formula & case & functional & remark & result \\
\hline
layered hexagonal AlN alloyed with Yb (8.33% of the cation sublattice), flat layers imposed & stress-free, one quasi-random Al44Yb4N48 cell & DFT-PBEsol & not checked against measurements & energy relative to the wurtzite phase 168.6 meV per formula unit \\
low-density amorphous SiO$_2$ & one CO2 molecule, at one cell's lowest site, centred 3.18 Å from the nearest atom of the undisturbed glass, closest contact O to O 2.97 Å & PBE0-D3(BJ) on r2SCAN+rVV10 geometries & not checked against measurements; the glass is a bond-switching model & solution energy E$_{sol}$ (gas-phase reference, negative = bound) -0.45 eV \\
octafluorocyclobutane adsorbed on bare monoclinic HfO2(-111) & coverage 0.76 per nm², intact & HSE06-D3//r2SCAN+rVV10 & not checked against measurements & adsorption energy E$_{ads}$ (negative = exothermic) -0.51 eV \\
isolated neutral Kr–Ta diatomic system & lowest electronic state found, relative to the separate atoms & scalar-relativistic ωB97M-V & not checked against measurements; lacks spin-orbit coupling, which matters here & interaction energy at a separation of 1.1 Å 144.2 eV; interaction energy at a separation of 1.2 Å 96.09 eV; interaction energy at a separation of 1.3 Å 64.66 eV; interaction energy at a separation of 1.4 Å 43.82 eV; interaction energy at a separation of 1.5 Å 29.85 eV; interaction energy at a separation of 1.6 Å 20.41 eV \\
clean (2 × 1) Si(001) surface & band of the Si-Si stretch of SiH3 bonded to Si (one mode per cell) at the reacting site after the step Si2H6(g) → Si2H5* + H* (at the two atoms of one dimer (bare Si and bare C)), 2.4 nm² cell & r2SCAN+rVV10 & not checked against measurements; this method's intensities are noisy on Si and Ge, and weak ones by twofold or more; the product may have lower forms & infrared intensity per cell for polarization perpendicular to the surface 3.5 km/mol \\
Si(OEt)4 adsorbed on bare bixbyite In2O3(111) & coverage 0.56 per nm², intact & r2SCAN+rVV10 & not checked against measurements & adsorption energy E$_{ads}$ (negative = exothermic) -2.36 eV \\
N in-diffusion at Al/Ni-terminated NiAl(110) & 1.4 N atoms/nm², from its most stable site up to 2.15 Å deep to that 2.15 to 4.3 Å deep & rev-vdW-DF2 + harmonic transition-state theory & not checked against measurements & base-10 logarithm of the rate constant in s⁻¹ at 200 °C 2.3; base-10 logarithm of the rate constant in s⁻¹ at 300 °C 4.2; base-10 logarithm of the rate constant in s⁻¹ at 400 °C 5.5 \\
cubic diamond (carbon) & substitutional Ce, charge +2, no free-carrier scattering, 1e20 defects/cm³ & r2SCAN + T-matrix and Boltzmann transport & this method missed its lab check on dopants that give free carriers & lattice thermal conductivity at 300 K with a boundary scattering length of 20 nm 57.2 W m-1 K-1; lattice thermal conductivity at 300 K with a boundary scattering length of 100 nm 138 W m-1 K-1; lattice thermal conductivity at 300 K with a boundary scattering length of 1000 nm 228 W m-1 K-1 \\